Simulation summary

With r²SCAN+rVV10, we obtain for K4SnBr6 in R-3c a volume per atom of 33.9 A^3/atom.
Calculations on LaNi5Si2 in Immm with r2SCAN yield a volume per atom of 13.9 A^3/atom.
With r2SCAN, we obtain for CaNi6Cu6 in Immm a volume per atom of 12.3 A^3/atom.
With r²SCAN+rVV10, we obtain for RbNa2AgBr4 in Cmcm a volume per atom of 29.5 A^3/atom.
With r²SCAN+rVV10, we obtain for Rb2CaCuBr6 in P4/mmm a volume per atom of 31.5 A^3/atom.
Calculations on LaAuSn in P-6m2 with r2SCAN yield a volume per atom of 26.8 A^3/atom.
Calculations on Na2Li3CuO4 in C2/m with r2SCAN yield a volume per atom of 10.9 A^3/atom.
Calculations on Ac2Ni2In in Cmmm with r2SCAN yield a volume per atom of 25.6 A^3/atom.